At the rev-vdW-DF2//r2SCAN+rVV10 level, the reaction In(hfac)3* + 3 H* (on O) → In vacancy holding 3 H + In(hfac)3(g) at a top In atom (originally bonded to 5 O) on bare bixbyite In2O3(111) (1.78 nm² cell) (remark: not checked against measurements; a state may be metastable; crowded by its periodic images) shows a desorption energy of the etch product of 2.81 eV.

At the r2SCAN+rVV10 level, the reaction Al(C2H5)2* + F* → Al vacancy + AlF(C2H5)2(g) at a top Al atom (originally bonded to 4 F and 2 O) on glassy AlOF (reconstructed surface, 1.39 nm² cell) (remark: not checked against measurements; a state may be metastable; one site of one small amorphous model) shows a desorption energy of the etch product of 4.34 eV.

According to HSE06-D3(BJ)//r2SCAN+rVV10, the reaction Cu(CO)2* + I* → Cu vacancy + CuI(CO)2(g) at a top Cu atom (originally bonded to 3 I) on (110) facet of CuI (A = 1.52 nm² per surface cell) (remark: not checked against measurements; a state may be metastable; includes a rearrangement of the surface; the vacancy's form may be peculiar to r2SCAN+rVV10) has a desorption energy of the etch product of 2.71 eV.

According to r2SCAN+rVV10, the reaction Zr(CH3CN)* + 4 F* → Zr vacancy + ZrF4(CH3CN)(g) at a top Zr atom (originally bonded to 6 F) on β-phase ZrF₄(100) (A = 1.54 nm² per surface cell) (remark: not checked against measurements) has a desorption energy of the etch product of 4.22 eV.

At the ωB97M-V//r2SCAN+rVV10 level, the reaction HfI* + 3 F* → HfF3I(g) at the added Hf atom (originally bonded to 6 F) on HfF₄(100) with a single HfF₄ unit added (A = 1.52 nm² per surface cell) (remark: not checked against measurements) shows a desorption energy of the etch product of 2.11 eV.

According to RPBE//r2SCAN+rVV10, the reaction Zr(NMe2)2* + 2 F* → Zr vacancy + ZrF2(NMe2)2(g) at a top Zr atom (originally bonded to already come out onto the surface, 6.4 Å from its site, and has 6 F) on fluorinated (-111) facet of m-ZrO₂ carrying 18.0 F per square nanometre (reconstructed surface, 1.33 nm² cell) (remark: not checked against measurements; includes a rearrangement of the surface; the surface has many rebuilt forms, and lower ones may exist; the surface is metastable, as it has a lower form) has a desorption energy of the etch product of 0.30 eV.

At the RPBE//r2SCAN+rVV10 level, the reaction Ga(CH3)2* + F* → Ga vacancy + GaF(CH3)2(g) at a top Ga atom (originally bonded to 6 F) on GaF₃(01-12) (6-fold coordinated site) (A = 2.01 nm² per surface cell) (remark: not checked against measurements; a state may be metastable) shows a desorption energy of the etch product of 1.26 eV.

At the HSE06-D3(BJ)//r2SCAN+rVV10 level, the reaction Hf(CH3)3* + F* → Hf vacancy + HfF(CH3)3(g) at a top Hf atom (originally bonded to 6 F) on (100) facet of HfF₄ (A = 1.52 nm² per surface cell) (remark: not checked against measurements) shows a desorption energy of the etch product of 2.43 eV.

At the ωB97M-V//r2SCAN+rVV10 level, the reaction Al(C2H5)* + 2 F* → Al vacancy + AlF2(C2H5)(g) at a top Al atom (originally bonded to 5 F) on glassy AlF₃ (A = 1.39 nm² per surface cell) (remark: not checked against measurements; one site of one small amorphous model) shows a desorption energy of the etch product of 4.08 eV.

At the RPBE//r2SCAN+rVV10 level, the reaction Zn(hfac)* + F* → Zn vacancy + ZnF(hfac)(g) at a top Zn atom (originally bonded to 5 F) on (110) facet of ZnF₂ (A = 1.65 nm² per surface cell) (remark: not checked against measurements) shows a desorption energy of the etch product of 0.73 eV.

At the r2SCAN+rVV10 level, the reaction Li(CO)2* + F* → Li vacancy + LiF(CO)2(g) at a top Li atom (originally bonded to 5 F) on (100) facet of LiF (A = 1.18 nm² per surface cell) (remark: not checked against measurements; a state may be metastable) shows a desorption energy of the etch product of 2.01 eV.

According to ωB97M-V//r2SCAN+rVV10, the reaction Y(hfac)3* → Y vacancy + Y(hfac)3(g) at a top Y atom (originally bonded to 8 F) on (010) facet of YF₃ (A = 1.66 nm² per surface cell) (remark: not checked against measurements; a state may be metastable; crowded by its periodic images) has a desorption energy of the etch product of 3.90 eV.

According to RPBE//r2SCAN+rVV10, the reaction SrH* + F* → Sr vacancy + SrHF(g) at a top Sr atom (originally bonded to 7 F) on (111) facet of SrF₂ (A = 1.29 nm² per surface cell) (remark: not checked against measurements) has a desorption energy of the etch product of 4.89 eV.

According to RPBE//r2SCAN+rVV10, the reaction Zn(tfac)* + F* → Zn vacancy + ZnF(tfac)(g) (tfac = trifluoroacetylacetonate) at a top Zn atom (originally bonded to 4 F and 1 O) on fluorinated wurtzite ZnO (10-10) surface with an F coverage of 11.9 nm⁻² (A = 1.34 nm² per surface cell) (remark: not checked against measurements; the surface is metastable, as it has a lower form) has a desorption energy of the etch product of 0.16 eV.

According to rev-vdW-DF2//r2SCAN+rVV10, the reaction Co(CO)4* → Co(CO)4(g) at the added Co atom (originally bonded to 3 Co) on adatom on Co(0001) (A = 1.31 nm² per surface cell) (remark: not checked against measurements; a state may be metastable) has a desorption energy of the etch product of 3.28 eV.

At the HSE06-D3(BJ)//r2SCAN+rVV10 level, the reaction In(py)2* + 3 F* → In vacancy + InF3(py)2(g) (py = pyridine) at a top In atom (originally bonded to 6 F) on (01-12) facet of InF₃ (A = 1.17 nm² per surface cell) (remark: not checked against measurements; a state may be metastable; crowded by its periodic images) shows a desorption energy of the etch product of 4.18 eV.

According to rev-vdW-DF2//r2SCAN+rVV10, the reaction Hf(C2H5)* + 3 Cl* → Hf vacancy + HfCl3(C2H5)(g) at a top Hf atom (originally bonded to 4 O and 3 Cl) on chlorinated monoclinic HfO₂(-111) surface at a Cl coverage of 9.2 nm⁻² (A = 1.31 nm² per surface cell) (remark: not checked against measurements; includes the strain of a crowded layer; may include a rearrangement of the surface) has a desorption energy of the etch product of 1.26 eV.

At the RPBE//r2SCAN+rVV10 level, the reaction Sc(HCOO)3* → Sc vacancy + Sc(HCOO)3(g) at a top Sc atom (originally bonded to 5 F) on five-coordinate site of ScF₃(100) (A = 1.62 nm² per surface cell) (remark: not checked against measurements; a state may be metastable; the vacancy's form may be peculiar to r2SCAN+rVV10) shows a desorption energy of the etch product of 3.68 eV.

At the HSE06-D3(BJ)//r2SCAN+rVV10 level, the reaction La(PMe3)* + 3 F* → La vacancy + LaF3(PMe3)(g) at a top La atom (originally bonded to 9 F) on LaF3(0001) (1.33 nm² cell) (remark: not checked against measurements) shows a desorption energy of the etch product of 5.99 eV.

According to HSE06-D3(BJ)//r2SCAN+rVV10, the reaction Ga* + 3 F* → Ga vacancy + GaF3(g) at a top Ga atom (originally bonded to 3 F and 2 O) on fluorinated β-Ga₂O₃(010) with 11.6×10¹⁴ F/cm² (A = 1.37 nm² per surface cell) (remark: not checked against measurements; the surface is metastable, as it has a lower form) has a desorption energy of the etch product of 4.35 eV.

According to rev-vdW-DF2//r2SCAN+rVV10, the reaction Al(HCOO)3* + 3 H* (on O) → Al vacancy holding 3 H + Al(HCOO)3(g) at a top Al atom (originally bonded to 3 O) on clean α-Al₂O₃(0001) surface (A = 1.37 nm² per surface cell) (remark: not checked against measurements) has a desorption energy of the etch product of 5.68 eV.

At the RPBE//r2SCAN+rVV10 level, the reaction Ca(NH3)* + 2 F* → Ca vacancy + CaF2(NH3)(g) at a top Ca atom (originally bonded to 7 F) on CaF2(111) (1.52 nm² cell) (remark: not checked against measurements) shows a desorption energy of the etch product of 4.29 eV.

According to ωB97M-V//r2SCAN+rVV10, the reaction Y(acac)* + 2 F* → Y vacancy + YF2(acac)(g) at a top Y atom (originally bonded to 3 O and 3 F) on surface-fluorinated bixbyite Y₂O₃(111) (F coverage: 3.1 atoms/nm²) (A = 1.94 nm² per surface cell) (remark: not checked against measurements; a state may be metastable) has a desorption energy of the etch product of 7.93 eV.

At the HSE06-D3(BJ)//r2SCAN+rVV10 level, the reaction CoH2* → Co vacancy + CoH2(g) at a top Co atom (originally bonded to 5 Cl) on (10-14) facet of CoCl₂ (A = 1.49 nm² per surface cell) (remark: not checked against measurements; a state may be metastable; includes a rearrangement of the surface) shows a desorption energy of the etch product of 2.07 eV.

At the rev-vdW-DF2//r2SCAN+rVV10 level, the reaction Zn(acac)* + Cl* → Zn vacancy + ZnCl(acac)(g) at a top Zn atom (originally bonded to 4 Cl) on (100) face of ZnCl₂ in the δ phase (A = 1.82 nm² per surface cell) (remark: not checked against measurements) shows a desorption energy of the etch product of 1.98 eV.

At the r2SCAN+rVV10 level, the reaction Ag(NMe2)* → Ag vacancy + Ag(NMe2)(g) at a top Ag atom (originally bonded to 4 Cl) on (100) facet of AgCl (A = 1.81 nm² per surface cell) (remark: not checked against measurements; includes a rearrangement of the surface; the whole slab distorted, so it may not be the real surface) shows a desorption energy of the etch product of 3.18 eV.

According to HSE06-D3(BJ)//r2SCAN+rVV10, the reaction Mg(DME)* + 2 Cl* → Mg vacancy + MgCl2(DME)(g) (DME = 1,2-dimethoxyethane) at a top Mg atom (originally bonded to 5 Cl) on (10-14) facet of MgCl₂ (A = 1.56 nm² per surface cell) (remark: not checked against measurements) has a desorption energy of the etch product of 2.95 eV.